DFT results

Formula; Case; Functional; Remark; Result
TiO2 anatase; (001) film, in-plane lattice fixed 50% of the way from stress-free to that of SrVO3, I41/amd structure; PBEsol; not checked against measurements; "softest optical mode frequency at Γ (24 atoms per cell, LO-TO splitting not included) 67 1/cm; maximum zone-center optical frequency ω_max for the 24-atom cell excluding LO-TO splitting 797 1/cm"
SrHfO3 perovskite; film orientation: (110), biaxial strain: 0%, SG: P-1; PBEsol; not checked against measurements; "softest optical mode frequency at Γ (20 atoms per cell, LO-TO splitting not included) 84 1/cm; maximum zone-center optical frequency ω_max for the 20-atom cell excluding LO-TO splitting 810 1/cm"
rutile TiO2 with 1 Ti replaced by In and 1 O by F in a supercell of 8 formula units; energetically most favorable arrangement found, stress-free monoclinic cell (Cm); PBEsol; not checked against measurements; "softest optical mode frequency at Γ (24 atoms per cell, LO-TO splitting not included) 25 1/cm; maximum zone-center optical frequency ω_max for the 24-atom cell excluding LO-TO splitting 799 1/cm"
Ruddlesden-Popper Ca3Hf2O7; (001) film at 0% biaxial strain, space group Cmc21; PBEsol; not checked against measurements; "softest optical mode frequency at Γ (24 atoms per cell, LO-TO splitting not included) 76 1/cm; maximum zone-center optical frequency ω_max for the 24-atom cell excluding LO-TO splitting 776 1/cm"
SrTiO3 (perovskite, 8 f.u. cell, 1 La in place of Sr, 1 Al in place of Ti); SQS, no configurational averaging, zero stress, space group: P1; PBEsol; not checked against measurements; "softest optical mode frequency at Γ (40 atoms per cell, LO-TO splitting not included) 38 1/cm; maximum zone-center optical frequency ω_max for the 40-atom cell excluding LO-TO splitting 816 1/cm"
anatase TiO2 supercell of 16 formula units with 2 Ti replaced by Bi and 1 O vacancy; most stable ordering identified (P-1), optimized at zero stress; PBEsol; "not checked against measurements; the anatase cell is partly reconstructed"; "softest optical mode frequency at Γ (47 atoms per cell, LO-TO splitting not included) 26 1/cm; maximum zone-center optical frequency ω_max for the 47-atom cell excluding LO-TO splitting 827 1/cm"
Sn-alloyed anatase TiO2 with 1 Sn on the Ti sublattice per 8 formula units; film orientation: (001), biaxial strain: -2%, SG: P-42m; PBEsol; not checked against measurements; "softest optical mode frequency at Γ (24 atoms per cell, LO-TO splitting not included) 32 1/cm; maximum zone-center optical frequency ω_max for the 24-atom cell excluding LO-TO splitting 837 1/cm"
SrTiO3 perovskite; monoclinic Cm-phase film, (001) orientation, biaxial strain of -0.5%; PBEsol; "not checked against measurements; its symmetry isn't settled; a negative frequency is imaginary"; "softest optical mode frequency at Γ (20 atoms per cell, LO-TO splitting not included) -18 1/cm; maximum zone-center optical frequency ω_max for the 20-atom cell excluding LO-TO splitting 822 1/cm"
periodic (100) heterostructure of rutile-structured TiO2 and HfO2; 1 and 1 cation planes in turn, stress-free, space group Cmm2; PBEsol; "not checked against measurements; its symmetry isn't settled; a negative frequency is imaginary"; "softest optical mode frequency at Γ (24 atoms per cell, LO-TO splitting not included) -11 1/cm; maximum zone-center optical frequency ω_max for the 24-atom cell excluding LO-TO splitting 812 1/cm"
anatase TiO2 with 1 Be_Ti + 1 Be_i per 8 f.u.; lowest-energy config. found, stress σ = 0, s.g. P1; PBEsol; not checked against measurements; "softest optical mode frequency at Γ (25 atoms per cell, LO-TO splitting not included) 72 1/cm; maximum zone-center optical frequency ω_max for the 25-atom cell excluding LO-TO splitting 1031 1/cm"
perovskite BaTiO3 with 3 Sn for Ti in 8 formula units; one quasi-random cell, stress-free, space group Cm; PBEsol; not checked against measurements; "softest optical mode frequency at Γ (40 atoms per cell, LO-TO splitting not included) 92 1/cm; maximum zone-center optical frequency ω_max for the 40-atom cell excluding LO-TO splitting 770 1/cm"
Ba-substituted perovskite SrTiO3 (2 Ba on Sr sites per 8 formula units); one SQS realization, zero-stress geometry, s.g. Cm; PBEsol; not checked against measurements; "softest optical mode frequency at Γ (40 atoms per cell, LO-TO splitting not included) 46 1/cm; maximum zone-center optical frequency ω_max for the 40-atom cell excluding LO-TO splitting 816 1/cm"
rutile TiO2 with 1 Hf for Ti in 8 formula units; (101) film clamped to the lattice of SnO2, space group P1; PBEsol; "not checked against measurements; for one orientation of the dopants"; "softest optical mode frequency at Γ (24 atoms per cell, LO-TO splitting not included) 67 1/cm; maximum zone-center optical frequency ω_max for the 24-atom cell excluding LO-TO splitting 769 1/cm"
NaTaO3 perovskite; epitaxial (001) film, in-plane biaxial strain of -2%, orthorhombic Pnma; PBEsol; not checked against measurements; "softest optical mode frequency at Γ (20 atoms per cell, LO-TO splitting not included) 19 1/cm; maximum zone-center optical frequency ω_max for the 20-atom cell excluding LO-TO splitting 955 1/cm"
perovskite SrHfO3 with 1 Mg for Sr in 8 formula units; stress-free, space group Pm; PBEsol; not checked against measurements; "softest optical mode frequency at Γ (40 atoms per cell, LO-TO splitting not included) 69 1/cm; maximum zone-center optical frequency ω_max for the 40-atom cell excluding LO-TO splitting 816 1/cm"
rutile TiO2 supercell (8 formula units) with 2 Ge substituting for Ti; SQS, no configurational averaging, zero stress, space group: P1; PBEsol; not checked against measurements; "softest optical mode frequency at Γ (24 atoms per cell, LO-TO splitting not included) 43 1/cm; maximum zone-center optical frequency ω_max for the 24-atom cell excluding LO-TO splitting 802 1/cm"
rutile TiO2 supercell (8 formula units) with 4 Zr substituting for Ti; SQS, no configurational averaging, zero stress, space group: P1; PBEsol; not checked against measurements; "softest optical mode frequency at Γ (24 atoms per cell, LO-TO splitting not included) 52 1/cm; maximum zone-center optical frequency ω_max for the 24-atom cell excluding LO-TO splitting 795 1/cm"
anatase TiO2 supercell of 8 formula units with 1 Ti replaced by Mg and 1 O vacancy; energetically most favorable arrangement found, stress-free monoclinic cell (Cm); PBEsol; "not checked against measurements; the anatase cell is probably only metastable"; "softest optical mode frequency at Γ (23 atoms per cell, LO-TO splitting not included) 50 1/cm; maximum zone-center optical frequency ω_max for the 23-atom cell excluding LO-TO splitting 910 1/cm"
Ca-substituted perovskite SrTiO3 (4 Ca on Sr sites per 8 formula units); one quasi-random cell, (001) film at +1% biaxial strain, space group Pm; PBEsol; "not checked against measurements; for one orientation of the dopants"; "softest optical mode frequency at Γ (40 atoms per cell, LO-TO splitting not included) 36 1/cm; maximum zone-center optical frequency ω_max for the 40-atom cell excluding LO-TO splitting 809 1/cm"
anatase TiO2 with 1 Mg for Ti and 2 F for O in 16 formula units; lowest arrangement found, stress-free, space group C2; PBEsol; not checked against measurements; "softest optical mode frequency at Γ (48 atoms per cell, LO-TO splitting not included) 69 1/cm; maximum zone-center optical frequency ω_max for the 48-atom cell excluding LO-TO splitting 844 1/cm"
TiO2 anatase; film orientation: (112), biaxial strain: -0.5%, SG: C2/c; PBEsol; not checked against measurements; "softest optical mode frequency at Γ (24 atoms per cell, LO-TO splitting not included) 70 1/cm; maximum zone-center optical frequency ω_max for the 24-atom cell excluding LO-TO splitting 811 1/cm"
periodic (110) heterostructure of rutile-structured TiO2 and SiO2; 2 and 2 cation planes in turn, stress-free, space group Pma2; PBEsol; not checked against measurements; "softest optical mode frequency at Γ (48 atoms per cell, LO-TO splitting not included) 56 1/cm; maximum zone-center optical frequency ω_max for the 48-atom cell excluding LO-TO splitting 899 1/cm"
SrTiO3 (perovskite, 4 f.u. cell, 1 La in place of Sr, 1 Al in place of Ti); most energetically favorable configuration examined, (110) film with 0% biaxial misfit strain, symmetry P1; PBEsol; "not checked against measurements; for one orientation of the dopants"; "softest optical mode frequency at Γ (20 atoms per cell, LO-TO splitting not included) 53 1/cm; maximum zone-center optical frequency ω_max for the 20-atom cell excluding LO-TO splitting 814 1/cm"
rutile TiO2 with 2 La_Ti and 1 V_O per 16-f.u. cell; lowest-energy config. found, stress σ = 0, s.g. P1; PBEsol; "not checked against measurements; the rutile cell is partly reconstructed; the rutile cell can't hold a distortion that may lower it"; "softest optical mode frequency at Γ (47 atoms per cell, LO-TO splitting not included) 21 1/cm; maximum zone-center optical frequency ω_max for the 47-atom cell excluding LO-TO splitting 840 1/cm"